First-principles data

Task: estimate the DFT-HSE06 result for O vacancy near the amorphous SiO2/amorphous InGaZnO4 interface (site with 2 Si and 1 Zn neighbors in amorphous SiO2, 1.6 Å away from interface 1) (remark: one site in one model).
Answer: net magnetic moment (spin only) in charge state 0 0.00 μ_B and minimum silicon–silicon separation across the vacancy in the 0 charge state 2.48 Å

Q: What does DFT-HSE06 give for an O vacancy with added N near the interface of amorphous Al2O3 on amorphous InGaZnO4 (0.2 Å into the amorphous InGaZnO4 from interface 1) (remark: one site in one model)?
A: The net magnetic moment (spin only) in charge state +3 is 2 μ_B, the nearest-neighbor distance of the N atom, to O, charge state +3 is 1.222 Å, the atomic charge of N in the intrinsic atomic orbital basis, charge state +3 is -0.27 e and the maximum Hirshfeld spin moment on a single atom (N), charge state +3 is 0.85 μ_B.

Task: estimate the DFT-HSE06 result for an O vacancy near the interface of SiO2 on polar 4H-SiC surfaces (4H-SiC(000-1)/a-SiO2, C face, interface 2, 1.7 Å into a-SiO2, site coordinated by 2 Si) (remark: one site in one model).
Answer: net magnetic moment (spin only) in charge state +2 0.00 μ_B and minimum silicon–silicon separation across the vacancy in the +2 charge state 4.00 Å

Task: estimate the DFT-HSE06 result for a Si vacancy near the interface of SiO2 on Si(001) (model 3) (8.8 Å into the Si from interface 2, at a site bonded to 4 Si) (remark: one site in one model; the defect moves or rebonds away from this site; the carrier is trapped on other atoms nearby).
Answer: net magnetic moment (spin only) in charge state -2 0.00 μ_B and minimum silicon–silicon separation across the vacancy in the -2 charge state 2.49 Å